Computed values

When the As_{N}-As_{N} complex in wurtzite GaN (charge +1, spin 1/2, about Cs symmetry, nucleus: Ga with 4 N at 1.93 to 1.95 Å, 5.05 Å from the atom with the most spin, mean of 2 alike) is calculated with r²SCAN on HSE06 geometries, the nuclear quadrupole coupling constant (NQCC) of gallium-69 is -5.78 MHz and the Voronoi spin population of the atom is 0.005 electrons. When the Al_{Ga}-Mg_{Ga} complex in β-Ga₂O₃ (charge 0, spin 1/2, on the Ga site with 6 O at a mean 2.00 Å and the Ga site with 6 O at a mean 2.00 Å, about C1 symmetry, nucleus: Ga with 4 O at 1.81 to 1.93 Å, 1.93 Å from the atom with the most spin) is calculated with HSE06, the nuclear quadrupole coupling constant (NQCC) of gallium-69 is 35.2 MHz, the electric field gradient asymmetry parameter is 0.30, the Voronoi spin population of the atom is -0.006 electrons, the s-projected spin magnetization within the atom's PAW sphere is -0.004 electrons, the l = 1 component of the spin population in the atom's PAW sphere is -0.009 electrons and the atomic d spin population ρd (PAW sphere) is 0.005 electrons.